Task: estimate the DFT (PBEsol) result for Cd6TeSe5 [P1].
Answer: enthalpy of formation -0.45 eV/atom

Task: estimate the DFT (r2SCAN) result for a neutral Pd-site vacancy (V_Pd) (site 2 of 4) in triclinic Cu4 In1 Pd7 [#2] (24-atom cell, μ_i = μ_i(pure element)).
Answer: formation enthalpy 1.32 eV

Q: What does BEEF-vdW give for monoclinic Al3 C3 Hf4 Ta2 [#15]?
A: The near-Fermi-level density of states (DOS, window half-width ≈ 0.4 eV) is 0.331 states/eV per atom.

Task: estimate the r²SCAN+SOC result for a (100)-oriented surface of orthorhombic Ag1 In1 Sr1 Zn2 [#44] (slab thickness = 4.3 Å).
Answer: near-Fermi-level density of states (DOS, window half-width ≈ 0.2 eV) 0.638 states/eV per atom

Q: What does DFT (PBEsol) give for a (001)-oriented film of Cu1 Hf1 Si4 Zr1 (thickness: approx. 7 Å, indexing: ordered cell, substitution: Au for outermost Cu) (remark: doubtful)?
A: The near-Fermi-level density of states (DOS, window half-width ≈ 0.2 eV) is 0.567 states/eV per atom.

Q: What does DFT (PBEsol) give for a (001)-oriented surface of tetragonal Ag3 Te2 [#113] (slab thickness = 10.2 Å)?
A: The calculated band-gap energy is 0.00 eV.

Task: estimate the DFT (r2SCAN) result for the neutral He interstitial (Heᵢ) in rhombohedral O8 Pd3 Sb1 [#166] (periodic cell with 24 atoms).
Answer: near-Fermi-level density of states (DOS, window half-width ≈ 0.4 eV) 0.432 states/eV per atom

Task: estimate the DFT (PBEsol) result for Heusler HfPd₂Al [#225].
Answer: near-Fermi-level density of states (DOS, window half-width ≈ 0.2 eV) 0.588 states/eV per atom and mean Fermi velocity ⟨v_F⟩ 4.752 10⁵ m/s